Computed values

## Zr$_{10}$Sc$_5$Cu$_4$N$_{20}$ (#12)
r²SCAN results
compression modulus: 179 GPa

## Bi$_2$Hf$_2$N (#164)
r²SCAN results
compression modulus: 45 GPa

## LaCuSb2 (P4/nmm)
r²SCAN results
compression modulus: 54 GPa

## Cr$_7$Pb$_8$PoO$_{32}$ (#1)
r²SCAN results
compression modulus: 44 GPa

## Pb$_4$Ta$_3$Ti$_6$C$_6$Sb$_2$ (#12)
r²SCAN results
compression modulus: 65 GPa

## TaZrN (#129)
r²SCAN results
compression modulus: 225 GPa

## TiRe2O6 (Pbcn)
r2SCAN+U results
compression modulus: 254 GPa

## Mo$_2$Zr$_7$Sc$_3$N$_{12}$ (#12)
r²SCAN results
compression modulus: 257 GPa

## Al$_{16}$Li$_{15}$O$_{32}$ (#166)
r²SCAN results
compression modulus: 150 GPa

## AlZn$_3$NaS$_5$ (#19)
r2SCAN+rVV10 results
compression modulus: 62 GPa

## Pb$_4$Au$_3$NiSc$_4$ (#215)
r²SCAN results
compression modulus: 90 GPa

## TlGdSe2 (P63/mmc)
r²SCAN results
compression modulus: 42 GPa

## Mg$_2$Gd$_3$Si$_3$O$_{11}$N (#22)
r²SCAN results
compression modulus: 162 GPa

## La$_2$O$_3$ (#186)
r²SCAN results
compression modulus: 115 GPa
expt.: La2O3 (A-type hexagonal, P-3m1): bulk modulus = 113 GPa

## V$_7$Nb$_7$NiAsO$_{32}$ (#1)
r2SCAN+U results
compression modulus: 226 GPa

## TlV3O6 (P21/m)
r²SCAN results
compression modulus: 48 GPa